Calculated properties

compound; system; theory; remark; result
ethanol on the clean Cu(111) surface; coverage 1.14 × 10¹⁴ cm⁻², molecular state; r²SCAN+rVV10; -; "shortest bond from adsorbate O to surface Cu 2.15 Å; largest change in C–O bond distance upon adsorption 0.020 Å"
clean Cu2O(111) with adsorbed OH; coverage 0.81 × 10¹⁴ cm⁻², molecular state; r²SCAN+rVV10; "the gap nearly closes, so it's sensitive to the cell and method; distant slab atoms move, so it may depend on the cell's size; the surface is metastable, as it has a lower form"; "shortest bond from adsorbate O to surface Cu 1.83 Å; largest change in O–H bond distance upon adsorption -0.008 Å"